Relaxed structures from a DFT study of Si substituting for Hf at the (101) twin boundary in monoclinic HfO2

They can include metastable forms and reference structures, such as a clean host or a free molecule. Learned potentials proposed many of the starting structures, and made any amorphous part.

A periodic cell (Hf79O160Si), relaxed in r2SCAN:
240
Lattice="5.1817 7.9432 0 -5.1817 7.9432 0 0 0 33.8204" pbc="T T T"
Hf -2.765 7.986 0.194
Hf 2.417 7.986 0.194
O -3.883 6.023 0.259
O 1.298 6.023 0.259
O -1.095 9.173 0.381
O 4.087 9.173 0.381
O 1.211 3.85 1.638
O -1.635 6.914 1.568
O 3.547 6.914 1.567
O 1.211 11.793 1.638
Hf -0.228 5.471 1.704
Hf -0.228 13.415 1.705
Hf 0.158 2.028 1.811
Hf 0.158 9.971 1.811
O -1.405 3.726 1.908
O -1.405 11.669 1.907
O -3.654 8.436 1.983
O 1.528 8.436 1.982
O 1.245 5.895 3.231
O -1.026 8.987 3.21
O 4.156 8.986 3.21
O 1.245 13.838 3.232
Hf -2.394 7.501 3.43
Hf 2.788 7.501 3.429
Hf 2.356 4.066 3.524
Hf 2.356 12.01 3.525
O -1.278 5.693 3.734
O -1.277 13.635 3.733
O 0.946 2.606 3.755
O 0.946 10.549 3.755
O -1.664 3.053 4.884
O -3.878 7.943 4.909
O 1.303 7.944 4.907
O -1.662 10.997 4.884
Hf -0.234 1.62 5.102
Hf -0.234 9.563 5.103
Hf 0.202 6.123 5.21
Hf 0.203 14.067 5.21
O 1.669 4.728 5.436
O -1.349 7.741 5.407
O 3.833 7.739 5.406
O 1.668 12.669 5.437
O 1.258 2.057 6.6
O -0.909 5.066 6.58
O 1.257 10 6.6
O -0.907 13.013 6.583
Hf -2.374 3.674 6.794
Hf -2.371 11.622 6.793
Hf -2.817 8.183 6.898
Hf 2.363 8.181 6.896
O -4.285 6.798 7.13
O 0.893 6.798 7.127
O -1.263 9.801 7.095
O 3.92 9.799 7.092
O 1.336 4.12 8.28
O -1.692 7.113 8.252
O 3.491 7.116 8.25
O 1.335 12.059 8.288
Hf -0.215 5.725 8.484
Hf -0.212 13.674 8.489
Hf 0.226 2.296 8.575
Hf 0.223 10.238 8.583
O -1.328 3.898 8.789
O -3.483 8.85 8.816
O 1.701 8.851 8.812
O -1.323 11.851 8.79
O -0.885 9.168 9.943
O 4.301 9.168 9.947
O -3.905 6.155 9.984
O 1.274 6.173 9.967
Hf -2.357 7.775 10.16
Hf 2.827 7.789 10.159
Hf -2.802 4.342 10.272
Hf 2.386 4.356 10.27
O 0.924 2.959 10.485
O -1.243 5.955 10.463
O 0.934 10.882 10.501
O -1.249 13.92 10.469
O -1.657 3.296 11.649
O -1.628 11.257 11.624
O -3.835 8.215 11.66
O 1.373 8.231 11.665
Hf -0.184 1.906 11.852
Hf 0.246 6.412 11.95
Hf -0.187 9.816 11.862
Hf 0.23 14.338 11.983
O -1.302 8.004 12.132
O 1.676 4.989 12.182
O 3.887 8.025 12.182
O 1.653 12.897 12.201
O 1.304 2.362 13.284
O -0.919 5.437 13.296
O -0.987 13.397 13.327
O 1.304 10.205 13.41
Hf -2.341 3.958 13.537
Hf -2.351 11.858 13.511
Hf -2.802 8.458 13.606
Hf 2.444 8.458 13.642
O -1.224 10.008 13.794
O -1.219 2.102 13.855
O -4.195 6.98 13.872
O 1.016 7.043 13.875
O -1.555 7.515 15.078
O 1.381 4.345 15.196
Hf -0.142 6.013 15.245
O 1.364 12.215 15.159
O -1.266 4.253 15.348
O 3.519 7.405 15.301
O -1.253 11.988 15.329
Hf -0.17 13.835 15.273
Hf 0.221 2.616 15.388
O -3.567 9.084 15.425
Hf 0.229 10.451 15.398
O 1.802 9.06 15.639
O -4.12 6.803 16.635
Si 2.561 7.893 16.586
O 1.223 6.915 16.727
O -1.255 2.285 16.776
Hf -2.51 7.993 16.813
O -1.291 9.882 16.782
Hf -2.457 4.02 17.105
Hf -2.417 11.884 17.117
O -1.213 5.949 17.158
O -1.059 13.478 17.208
O 1.132 2.706 17.311
O 1.01 10.803 17.319
O 3.484 8.046 17.987
O 1.571 5.063 18.43
O 1.627 13.084 18.482
Hf -0.3 1.975 18.611
O -1.427 8.106 18.561
Hf 0.125 14.394 18.573
Hf 0.158 6.503 18.669
O -4.044 8.258 18.814
Hf -0.245 9.904 18.75
O -1.656 3.53 18.929
O -1.691 11.367 18.945
O 1.085 8.281 19.07
O 0.827 2.998 20.068
O 3.827 6.127 20.073
O 0.878 10.974 20.123
O -1.324 6.075 20.153
Hf 2.264 4.41 20.311
Hf -2.895 4.469 20.345
Hf -2.494 7.889 20.423
Hf 2.631 7.878 20.409
O 4.128 9.227 20.485
O -4.008 6.273 20.648
O 1.182 6.208 20.653
O -1.073 9.348 20.694
O -1.426 3.995 21.808
O -3.644 8.918 21.769
O 1.565 8.933 21.797
O -1.425 11.991 21.796
Hf 0.091 2.366 21.942
Hf 0.113 10.355 22.007
Hf -0.319 5.825 22.12
Hf -0.322 13.804 22.095
O 1.218 4.164 22.291
O -1.796 7.225 22.334
O 3.375 7.228 22.323
O 1.233 12.179 22.326
O -4.397 6.918 23.471
O 0.8 6.896 23.467
O -1.369 9.916 23.495
O 3.813 9.89 23.465
Hf -2.914 8.294 23.691
Hf 2.272 8.29 23.695
Hf -2.479 11.728 23.784
Hf 2.709 11.719 23.79
O 1.152 2.161 23.977
O -0.992 5.158 24.026
O 1.159 10.114 23.997
O -0.996 13.109 24.022
O 1.602 4.86 25.146
O 1.611 12.807 25.149
O -1.426 7.855 25.175
O 3.757 7.855 25.179
Hf 0.126 6.241 25.378
Hf 0.124 14.179 25.37
Hf -0.308 1.732 25.465
Hf -0.318 9.681 25.475
O -1.792 3.104 25.701
O -3.94 8.063 25.68
O 1.238 8.062 25.679
O -1.796 11.059 25.707
O 0.804 2.812 26.826
O 0.803 10.757 26.83
O -1.346 5.804 26.869
O -1.347 13.748 26.87
Hf 2.284 4.193 27.059
Hf 2.285 12.134 27.057
Hf -2.457 7.624 27.159
Hf 2.728 7.627 27.159
O 1.178 6.014 27.361
O -0.987 9.017 27.385
O 4.199 9.016 27.383
O 1.18 13.954 27.363
O -3.576 8.685 28.527
O 1.606 8.686 28.527
O -1.415 3.756 28.557
O -1.416 11.699 28.558
Hf 0.139 2.134 28.738
Hf 0.139 10.078 28.741
Hf -0.298 5.579 28.857
Hf -0.298 13.522 28.855
O 1.242 3.956 29.049
O -1.725 7.009 29.076
O 3.456 7.009 29.076
O 1.242 11.899 29.05
O 0.893 6.572 30.203
O -1.326 9.645 30.226
O 3.855 9.645 30.225
O 0.892 14.515 30.203
Hf -2.871 8.032 30.432
Hf 2.312 8.032 30.432
Hf -2.44 11.458 30.518
Hf 2.742 11.458 30.518
O 1.202 1.92 30.73
O 1.202 9.863 30.73
O -1.07 5.006 30.756
O -1.07 12.95 30.756
O 1.503 4.461 31.98
O 1.503 12.404 31.98
Hf 0.134 5.992 32.14
O -1.439 7.695 32.07
O 3.743 7.695 32.069
Hf 0.134 13.935 32.139
Hf -0.253 1.495 32.256
O -3.999 7.816 32.321
O 1.183 7.816 32.321
Hf -0.253 9.439 32.257
O -1.659 2.937 32.38
O -1.659 10.88 32.38
O -1.089 5.185 33.587
O -1.089 13.128 33.587
O 1.292 2.046 33.699
O 1.292 9.989 33.699
Hf 2.418 4.016 33.754
Hf 2.417 11.96 33.754

A periodic cell (Hf79O160Si), relaxed in r2SCAN:
240
Lattice="5.1817 7.9432 0 -5.1817 7.9432 0 0 0 33.8204" pbc="T T T"
O 1.258 5.994 0.225
Hf -2.804 7.957 0.159
Hf 2.378 7.957 0.159
O 1.258 13.937 0.225
O -1.135 9.144 0.346
O 4.047 9.145 0.346
O -1.676 6.885 1.534
O 3.506 6.885 1.534
O 1.17 3.82 1.605
O 1.17 11.763 1.605
Hf -0.269 5.442 1.67
Hf -0.269 13.385 1.669
Hf 0.117 1.998 1.778
Hf 0.117 9.941 1.777
O -1.446 3.696 1.872
O -3.697 8.405 1.948
O 1.485 8.405 1.948
O -1.447 11.639 1.872
O 1.202 5.863 3.199
O -1.069 8.956 3.176
O 4.112 8.956 3.177
O 1.202 13.806 3.198
Hf -2.437 7.47 3.396
Hf 2.745 7.469 3.396
Hf 2.313 4.034 3.491
Hf 2.314 11.977 3.491
O 0.905 2.572 3.721
O -1.321 5.661 3.7
O 0.905 10.515 3.721
O -1.322 13.603 3.699
O -1.703 3.023 4.851
O -3.922 7.909 4.875
O 1.259 7.909 4.876
O -1.706 10.965 4.851
Hf -0.277 1.586 5.069
Hf -0.278 9.531 5.069
Hf 0.158 6.09 5.177
Hf 0.16 14.033 5.175
O 1.619 4.688 5.403
O -1.392 7.707 5.374
O 3.789 7.707 5.373
O 1.622 12.633 5.401
O -0.956 12.978 6.546
O 1.214 2.017 6.572
O -0.959 5.04 6.55
O 1.212 9.964 6.567
Hf -2.419 11.585 6.761
Hf 2.764 11.585 6.761
Hf -2.86 8.144 6.868
Hf 2.319 8.146 6.865
O -4.327 6.757 7.093
O 0.854 6.757 7.095
O -1.31 9.767 7.061
O 3.873 9.766 7.061
O -1.727 7.091 8.229
O 3.445 7.079 8.221
O 1.29 12.023 8.249
O 1.288 4.077 8.254
Hf -0.261 13.636 8.449
Hf 0.182 2.255 8.546
Hf -0.26 5.694 8.454
Hf 0.178 10.202 8.547
O -1.368 3.871 8.761
O -3.536 8.798 8.786
O 1.645 8.807 8.781
O -1.371 11.814 8.756
O -3.954 6.127 9.938
O 1.228 6.115 9.947
O 4.258 9.129 9.903
O -0.95 9.152 9.92
Hf -2.4 7.755 10.139
Hf 2.779 7.753 10.131
Hf 2.336 4.305 10.243
Hf 2.332 12.251 10.242
O -1.302 5.946 10.44
O 0.886 10.846 10.449
O -1.297 13.874 10.438
O 0.919 2.872 10.464
O -1.676 3.261 11.578
O 1.301 8.171 11.628
O -1.647 11.281 11.629
O -3.871 8.135 11.689
Hf -0.241 1.854 11.831
Hf -0.246 9.827 11.837
Hf 0.19 6.362 11.924
Hf 0.187 14.301 11.906
O 3.831 7.999 12.103
O 1.6 4.904 12.156
O -1.349 8.025 12.163
O 1.6 12.86 12.166
O 1.234 2.277 13.332
O -1.031 5.409 13.255
O 1.241 10.225 13.251
O -1.053 13.498 13.325
Hf -2.363 3.883 13.502
Hf -2.359 11.941 13.529
Hf -2.862 8.43 13.637
Hf 2.332 8.416 13.586
O -1.294 2.049 13.805
O 0.983 6.9 13.813
O -4.353 6.892 13.903
O -1.319 10.114 13.871
Si -0.368 14.132 14.947
O 3.599 7.365 15.089
O -1.664 7.475 15.056
O 1.515 4.201 15.161
Hf -0.28 6.01 15.186
O 1.601 12.01 15.163
Hf 0.204 2.494 15.361
O -1.106 4.129 15.382
O 1.53 8.97 15.404
Hf 0.208 10.54 15.361
O -0.979 12.519 15.42
O -3.666 8.889 15.499
O 0.59 14.475 16.395
O 0.888 6.761 16.65
O 3.791 9.893 16.729
O -1.373 10.26 16.704
Hf -2.798 7.627 16.825
Hf 2.586 7.93 16.879
Hf -2.5 3.922 17.019
Hf 2.659 4.095 17.036
O -1.538 5.896 17.09
O 1.004 2.756 17.258
O 1.074 10.606 17.294
O 3.392 6.022 17.39
O -1.421 8.152 18.343
O 1.473 12.99 18.361
O 1.315 4.95 18.47
O 3.843 8.143 18.539
Hf -0.087 14.296 18.517
Hf 0.054 6.495 18.578
O -3.962 8.04 18.619
Hf -0.37 9.981 18.618
Hf -0.292 2.005 18.674
O 1.262 8.194 18.767
O -1.642 3.521 18.859
O -1.636 11.58 18.877
O -1.434 6.095 20.05
O 0.852 10.916 20.047
O 0.963 2.861 20.081
O 3.749 6.068 20.134
Hf 2.208 4.462 20.29
Hf -2.55 7.881 20.34
Hf 2.224 12.393 20.261
Hf 2.677 7.907 20.398
O 1.102 6.278 20.6
O -1.119 9.328 20.551
O 4.072 9.378 20.627
O 1.102 14.172 20.581
O -1.455 4.032 21.745
O -3.701 8.846 21.736
O 1.501 8.902 21.745
O -1.463 11.951 21.774
Hf 0.069 10.326 21.93
Hf 0.093 2.383 21.962
Hf -0.363 5.846 22.067
Hf -0.352 13.768 22.075
O 1.19 4.211 22.255
O -1.817 7.242 22.258
O 3.38 7.247 22.308
O 1.196 12.135 22.254
O -4.397 6.863 23.441
O 0.77 6.886 23.436
O -1.401 9.888 23.439
O 3.784 9.905 23.456
Hf -2.944 8.27 23.643
Hf 2.234 8.285 23.658
Hf -2.5 11.712 23.747
Hf 2.673 11.716 23.742
O 1.132 2.146 23.937
O 1.123 10.101 23.948
O -1.041 5.166 23.981
O -1.033 13.098 23.993
O 1.562 4.834 25.107
O -1.458 7.838 25.133
O 3.723 7.842 25.141
O 1.566 12.777 25.113
Hf 0.093 6.223 25.337
Hf 0.096 14.166 25.342
Hf -0.348 1.721 25.434
Hf -0.348 9.662 25.429
O -3.976 8.049 25.641
O 1.205 8.048 25.644
O -1.818 3.107 25.667
O -1.821 11.044 25.662
O 0.777 2.788 26.792
O -1.382 5.79 26.832
O 0.774 10.731 26.792
O -1.383 13.731 26.833
Hf 2.25 4.173 27.019
Hf 2.249 12.115 27.02
Hf -2.49 7.608 27.12
Hf 2.693 7.608 27.123
O 1.144 5.992 27.324
O -1.026 9.003 27.343
O 4.156 9.006 27.346
O 1.144 13.936 27.326
O -1.451 3.737 28.521
O -3.617 8.66 28.492
O 1.565 8.659 28.492
O -1.452 11.679 28.52
Hf 0.104 2.114 28.704
Hf 0.103 10.055 28.702
Hf -0.335 5.558 28.819
Hf -0.334 13.5 28.82
O 1.206 3.934 29.014
O -1.758 6.992 29.038
O 3.425 6.992 29.039
O 1.205 11.876 29.015
O 0.859 6.545 30.168
O -1.364 9.624 30.188
O 3.818 9.624 30.189
O 0.859 14.487 30.168
Hf -2.908 8.007 30.395
Hf 2.274 8.008 30.396
Hf -2.477 11.435 30.482
Hf 2.705 11.435 30.483
O 1.165 1.895 30.695
O -1.11 4.986 30.72
O 1.165 9.838 30.695
O -1.11 12.928 30.72
O 1.463 4.433 31.945
O 1.463 12.376 31.946
O -1.477 7.671 32.032
O 3.705 7.67 32.033
Hf 0.096 5.966 32.105
Hf 0.096 13.909 32.105
Hf -0.291 1.47 32.221
Hf -0.291 9.413 32.221
O -1.697 2.912 32.346
O -4.038 7.789 32.286
O 1.144 7.789 32.286
O -1.697 10.855 32.346
O -1.13 5.159 33.552
O -1.13 13.102 33.552
O 1.252 2.018 33.665
Hf 2.377 3.988 33.719
O 1.252 9.961 33.665
Hf 2.377 11.932 33.719

A periodic cell (Hf79O160Si), relaxed in r2SCAN:
240
Lattice="5.1817 7.9432 0 -5.1817 7.9432 0 0 0 33.8204" pbc="T T T"
Hf -2.733 7.949 0.138
Hf 2.448 7.949 0.14
O -3.858 5.981 0.2
O 1.323 5.981 0.199
O -1.06 9.122 0.314
O 4.122 9.121 0.313
O -1.622 6.87 1.511
O 3.558 6.869 1.512
O 1.219 3.806 1.576
Hf -0.217 5.426 1.638
O 1.219 11.749 1.577
Hf -0.217 13.371 1.639
Hf 0.172 1.982 1.752
O -1.402 3.681 1.829
Hf 0.171 9.925 1.755
O -1.401 11.625 1.83
O -3.641 8.393 1.918
O 1.54 8.394 1.919
O -1.027 8.937 3.141
O 4.155 8.936 3.139
O 1.243 5.853 3.164
O 1.243 13.795 3.165
Hf -2.397 7.448 3.37
Hf 2.783 7.448 3.372
Hf 2.354 4.019 3.461
Hf 2.352 11.964 3.46
O 0.934 2.562 3.691
O -1.284 5.633 3.666
O 0.934 10.505 3.695
O -1.284 13.578 3.666
O -1.687 2.994 4.816
O -3.893 7.889 4.842
O 1.288 7.889 4.845
O -1.68 10.94 4.816
Hf -0.255 1.568 5.033
Hf -0.252 9.509 5.039
Hf 0.187 6.065 5.143
Hf 0.183 14.011 5.147
O -1.367 7.683 5.332
O 3.813 7.685 5.337
O 1.656 4.677 5.364
O 1.652 12.621 5.369
O 1.225 2.004 6.523
O -0.927 4.993 6.501
O 1.229 9.938 6.54
O -0.94 12.957 6.504
Hf -2.405 11.558 6.731
Hf 2.772 11.557 6.73
Hf -2.848 8.123 6.818
Hf 2.336 8.119 6.833
O -1.299 9.732 7.022
O 3.882 9.733 7.019
O -4.336 6.749 7.063
O 0.857 6.738 7.059
O 1.295 4.054 8.204
O -1.754 7.024 8.166
O 3.433 7.038 8.204
O 1.29 12.001 8.211
Hf -0.249 5.653 8.403
Hf -0.264 13.612 8.413
Hf 0.178 2.24 8.499
Hf 0.184 10.159 8.527
O -1.376 3.839 8.711
O -3.524 8.799 8.729
O 1.654 8.766 8.744
O -1.361 11.788 8.702
O 1.2 6.098 9.937
O -0.904 9.048 9.859
O 4.232 9.104 9.851
O 1.195 14.037 9.918
Hf -2.427 7.729 10.068
Hf 2.761 7.725 10.111
Hf 2.394 4.225 10.242
Hf 2.303 12.212 10.195
O 0.878 2.878 10.406
O -1.323 5.897 10.373
O 3.855 5.91 10.44
O 0.923 10.779 10.414
O -1.637 11.159 11.444
O -1.672 3.306 11.564
O -3.9 8.118 11.568
O 1.286 8.118 11.695
Hf -0.248 1.86 11.763
Hf 0.089 6.386 11.786
Hf -0.298 9.817 11.829
Hf 0.166 14.309 11.905
O 1.551 4.86 12.136
O -1.378 7.924 12.05
O 3.835 7.996 12.09
O 1.546 12.836 12.12
O 1.267 10.29 13.24
O 1.099 2.119 13.292
O -0.961 5.451 13.264
O -1.373 13.425 13.404
Hf -2.389 3.963 13.471
Si 2.222 5.175 13.58
Hf -2.829 8.465 13.568
Hf 2.398 8.526 13.583
O -1.356 2.124 13.783
O 1.367 6.621 13.827
O -4.237 6.863 13.777
O -1.187 9.791 13.794
O 1.575 4.346 14.873
O -1.577 7.451 15.032
O 3.682 7.611 15.067
O 1.507 12.161 15.121
Hf 0.255 2.495 15.201
Hf 0.133 10.446 15.223
Hf -0.25 5.989 15.256
Hf -0.212 13.956 15.26
O -1.104 4.143 15.371
O 1.482 8.891 15.365
O -3.598 8.954 15.463
O -0.99 12.108 15.599
O 1.051 6.716 16.639
O -4.119 6.731 16.651
O 3.848 9.92 16.692
Hf -2.445 7.935 16.836
Hf 2.707 7.986 16.822
O -1.36 9.872 16.758
Hf -2.468 3.923 17.006
O 1.052 2.894 17.12
O -1.35 5.93 17.13
O 3.779 6.043 17.147
Hf -2.376 11.919 17.075
O 1.126 10.598 17.218
O 1.644 5.03 18.45
O 1.572 12.93 18.408
O -1.189 8.087 18.51
O 3.988 8.157 18.492
Hf -0.156 2.031 18.623
Hf 0.229 6.455 18.582
Hf 0.216 14.441 18.571
O -3.754 8.241 18.728
Hf -0.15 9.912 18.655
O -1.526 3.531 18.816
O 1.415 8.195 18.764
O -1.483 11.487 18.833
O 1.054 2.956 20.036
O -1.253 6.048 20.086
O 3.932 6.075 20.083
O 1.049 10.877 20.058
Hf -2.791 4.448 20.261
Hf 2.401 4.462 20.294
Hf -2.344 7.891 20.382
Hf 2.841 7.908 20.378
O -3.904 6.27 20.562
O 1.276 6.262 20.597
O -0.951 9.36 20.607
O 4.239 9.38 20.587
O -3.52 8.893 21.729
O 1.667 8.894 21.736
O -1.296 4.01 21.752
O -1.287 11.961 21.756
Hf 0.242 2.392 21.94
Hf 0.246 10.336 21.948
Hf -0.2 5.828 22.064
Hf -0.19 13.78 22.061
O 1.361 4.207 22.246
O 1.36 12.162 22.24
O -1.654 7.235 22.282
O 3.536 7.243 22.282
O -1.242 1.954 23.44
O -4.252 6.882 23.424
O 0.927 6.88 23.427
O -1.245 9.898 23.443
Hf -2.797 8.283 23.644
Hf 2.385 8.279 23.643
Hf -2.351 3.772 23.739
Hf -2.35 11.716 23.746
O 1.278 2.157 23.935
O 1.278 10.102 23.935
O -0.879 5.153 23.976
O -0.88 13.103 23.973
O 1.71 4.841 25.095
O -1.317 7.835 25.123
O 3.865 7.836 25.124
O 1.709 12.784 25.093
Hf 0.234 6.227 25.332
Hf 0.234 14.17 25.332
Hf -0.208 1.719 25.419
Hf -0.207 9.661 25.421
O -3.838 8.053 25.628
O 1.344 8.053 25.629
O -1.687 3.1 25.654
O -1.684 11.045 25.657
O 0.902 2.791 26.778
O -1.252 5.787 26.817
O 0.902 10.733 26.778
O -1.252 13.73 26.817
Hf 2.375 4.171 27.008
Hf 2.376 12.114 27.005
Hf -2.36 7.608 27.111
Hf 2.822 7.609 27.111
O 1.27 5.992 27.308
O -0.896 9 27.328
O 4.286 9.001 27.328
O 1.27 13.934 27.307
O -1.335 3.728 28.5
O -3.497 8.661 28.47
O 1.685 8.661 28.47
O -1.335 11.671 28.501
Hf 0.219 2.113 28.692
Hf 0.219 10.056 28.692
Hf -0.22 5.551 28.8
Hf -0.219 13.494 28.8
O 1.319 3.934 28.997
O -1.646 6.986 29.022
O 3.535 6.986 29.022
O 1.319 11.877 28.997
O -4.218 6.54 30.147
O 0.963 6.54 30.147
O -1.258 9.621 30.171
O 3.924 9.622 30.171
Hf -2.807 8 30.377
Hf 2.375 8 30.377
Hf -2.374 11.431 30.469
Hf 2.808 11.432 30.468
O -1.007 4.976 30.695
O -3.916 9.83 30.673
O 1.266 9.83 30.673
O -1.007 12.919 30.695
O 1.552 4.426 31.918
O 1.551 12.369 31.919
O -1.386 7.659 32.001
O 3.796 7.658 32
Hf 0.183 5.96 32.086
Hf 0.183 13.903 32.086
Hf -0.205 1.461 32.194
Hf -0.204 9.404 32.195
O -1.61 2.903 32.331
O -3.95 7.783 32.262
O 1.232 7.783 32.262
O -1.61 10.847 32.331
O -1.063 5.158 33.519
O -1.063 13.101 33.519
O -3.854 9.954 33.64
O 1.327 9.955 33.641
Hf 2.448 3.975 33.702
Hf 2.447 11.918 33.702

A periodic cell (Hf79O160Si), relaxed in r2SCAN:
240
Lattice="5.1817 7.9432 0 -5.1817 7.9432 0 0 0 33.8204" pbc="T T T"
Hf -2.731 7.953 0.128
Hf 2.45 7.953 0.128
O -3.855 5.983 0.184
O 1.327 5.984 0.182
O -1.058 9.126 0.297
O 4.123 9.126 0.295
O -1.621 6.877 1.501
O 3.561 6.876 1.5
O 1.219 3.811 1.561
Hf -0.215 5.434 1.628
O 1.219 11.754 1.563
Hf -0.216 13.377 1.628
Hf 0.171 1.987 1.741
Hf 0.171 9.929 1.744
O -1.401 3.691 1.813
O -1.401 11.634 1.815
O -3.645 8.395 1.901
O 1.536 8.393 1.901
O -1.032 8.95 3.127
O 4.145 8.95 3.126
O 1.243 5.854 3.151
O 1.243 13.799 3.154
Hf -2.397 7.457 3.363
Hf 2.782 7.454 3.363
Hf 2.352 4.023 3.451
Hf 2.351 11.968 3.45
O 0.94 2.558 3.674
O -1.287 5.643 3.658
O 0.944 10.497 3.678
O -1.287 13.586 3.658
O -1.673 3.019 4.808
O -3.898 7.891 4.832
O 1.287 7.887 4.832
O -1.672 10.952 4.81
Hf -0.256 1.58 5.025
Hf -0.248 9.517 5.032
Hf 0.182 6.068 5.145
Hf 0.183 14.016 5.14
O -1.364 7.7 5.324
O 3.815 7.699 5.328
O 1.641 4.668 5.351
O 1.632 12.605 5.353
O 1.223 2.016 6.503
O -0.959 5.039 6.511
O 1.225 9.932 6.526
O -0.954 12.97 6.505
Hf -2.41 11.563 6.722
Hf 2.767 11.572 6.727
Hf -2.849 8.133 6.82
Hf 2.331 8.129 6.822
O -4.302 6.72 7.049
O -1.301 9.746 7.028
O 3.874 9.762 7.016
O 0.873 6.731 7.05
O 1.294 4.069 8.197
O -1.729 7.091 8.191
O 3.475 7.088 8.187
O 1.28 11.94 8.207
Hf -0.27 5.711 8.425
Hf -0.249 13.607 8.405
Hf 0.175 2.255 8.502
Hf 0.163 10.152 8.546
O -1.364 3.9 8.718
O 1.598 8.744 8.736
O -3.544 8.801 8.693
O -1.367 11.786 8.714
O 4.146 9.214 9.835
O 1.25 6.083 9.913
O 1.261 13.95 9.863
O -0.98 9.099 9.964
Hf -2.485 7.747 10.119
Hf 2.775 7.749 10.088
Hf 2.348 4.284 10.181
Hf 2.339 12.174 10.214
O 0.917 2.874 10.399
O -1.281 5.993 10.448
O 0.883 10.79 10.448
O -1.281 13.874 10.379
O -4.16 8.111 11.224
O -1.627 3.282 11.568
O 1.192 8.145 11.602
O -1.629 11.275 11.561
Hf -0.171 1.784 11.769
Hf 0.229 14.292 11.827
Hf 0.241 6.28 11.888
Hf -0.312 9.77 11.851
O 1.603 4.843 12.125
O 3.76 7.98 12.059
O 1.636 12.849 12.122
O -1.787 8.16 12.324
O -0.981 5.403 13.242
O -3.74 9.899 13.175
O 1.315 10.231 13.253
O -0.942 13.388 13.263
Hf -2.337 3.902 13.435
Hf 2.357 8.424 13.543
Hf -2.296 11.843 13.468
O -1.185 2.086 13.739
O -4.044 7.144 13.671
O 1.027 6.907 13.782
Si -2.836 8.367 13.752
O -1.157 10.13 13.801
O -1.643 7.529 14.878
O 1.434 4.15 15.029
O 3.673 7.538 14.99
Hf -0.243 6.01 15.132
O 1.447 12.253 15.09
Hf -0.139 13.973 15.142
Hf 0.253 2.453 15.245
O -3.408 9.017 15.281
Hf 0.263 10.502 15.273
O -1.153 4.125 15.353
O 1.615 9.004 15.422
O -1.164 12.142 15.37
O 1.069 6.734 16.572
O -4.129 6.861 16.585
O -1.27 9.923 16.71
O 3.9 9.898 16.704
Hf 2.749 7.936 16.779
Hf -2.428 7.978 16.787
Hf -2.418 3.982 17.013
O -1.363 6.033 17.029
Hf -2.428 11.9 17.008
O 3.874 5.976 17.081
O 1.154 2.662 17.182
O 1.125 10.74 17.226
O 1.599 5.003 18.371
O 1.645 13.015 18.374
Hf 0.233 6.495 18.515
O -1.189 8.129 18.473
O 3.98 8.123 18.476
Hf 0.227 14.441 18.532
Hf -0.152 1.993 18.637
Hf -0.147 9.951 18.64
O -3.754 8.228 18.738
O 1.423 8.217 18.706
O -1.485 3.566 18.784
O -1.51 11.49 18.792
O 1.052 2.962 20.028
O -1.236 6.075 20.041
O 3.942 6.069 20.047
O 1.058 10.921 20.027
Hf -2.77 4.476 20.25
Hf 2.404 4.462 20.247
Hf -2.338 7.906 20.353
Hf 2.84 7.9 20.353
O 1.289 6.268 20.533
O -3.893 6.269 20.555
O -0.935 9.378 20.577
O 4.24 9.374 20.576
O -1.286 4.029 21.72
O -3.51 8.905 21.707
O 1.667 8.904 21.701
O -1.287 11.967 21.723
Hf 0.252 2.404 21.926
Hf 0.254 10.351 21.929
Hf -0.183 5.844 22.031
Hf -0.185 13.784 22.035
O 1.367 4.225 22.218
O 1.369 12.169 22.224
O -1.646 7.241 22.254
O 3.534 7.243 22.252
O -1.239 1.966 23.414
O -4.249 6.893 23.399
O 0.936 6.891 23.395
O -1.237 9.909 23.416
Hf -2.79 8.289 23.619
Hf 2.392 8.291 23.618
Hf -2.343 3.787 23.721
Hf -2.344 11.727 23.721
O 1.284 2.167 23.909
O -0.869 5.166 23.943
O 1.285 10.109 23.908
O -0.871 13.108 23.947
O 1.715 4.851 25.07
O -1.31 7.845 25.097
O 3.87 7.846 25.096
O 1.716 12.795 25.071
Hf 0.239 6.237 25.308
Hf 0.239 14.18 25.31
Hf -0.201 1.729 25.399
Hf -0.202 9.671 25.4
O -1.679 3.112 25.631
O -3.831 8.061 25.603
O 1.35 8.06 25.602
O -1.679 11.055 25.631
O 0.91 2.798 26.756
O -1.246 5.797 26.792
O 0.91 10.741 26.755
O -1.246 13.741 26.792
Hf 2.382 4.18 26.987
Hf 2.382 12.124 26.988
Hf -2.355 7.618 27.092
Hf 2.826 7.618 27.091
O -3.907 5.999 27.285
O 1.275 5.999 27.285
O -0.891 9.01 27.304
O 4.291 9.01 27.304
O -3.494 8.667 28.449
O 1.688 8.667 28.448
O -1.329 3.738 28.478
O -1.329 11.681 28.478
Hf 0.224 2.121 28.674
Hf 0.224 10.065 28.674
Hf -0.213 5.561 28.782
Hf -0.214 13.504 28.783
O 1.325 3.94 28.976
O -1.641 6.995 29
O 3.541 6.995 29
O 1.324 11.884 28.976
O -4.211 6.546 30.129
O 0.97 6.546 30.128
O -1.254 9.631 30.149
O 3.927 9.631 30.149
Hf -2.802 8.007 30.36
Hf 2.38 8.007 30.36
Hf -2.37 11.44 30.453
Hf 2.812 11.44 30.453
O -1.002 4.984 30.674
O -3.912 9.836 30.653
O 1.27 9.836 30.653
O -1.002 12.927 30.674
O 1.555 4.431 31.901
O 1.555 12.375 31.901
O -1.379 7.666 31.977
O 3.803 7.665 31.977
Hf 0.187 5.966 32.072
Hf 0.187 13.909 32.072
Hf -0.2 1.467 32.18
O -3.943 7.788 32.246
O 1.238 7.788 32.245
Hf -0.2 9.411 32.181
O -1.606 2.911 32.314
O -1.606 10.854 32.314
O -1.062 5.169 33.503
O -1.062 13.111 33.503
O -3.852 9.96 33.623
O 1.33 9.961 33.624
Hf 2.45 3.982 33.689
Hf 2.45 11.925 33.69
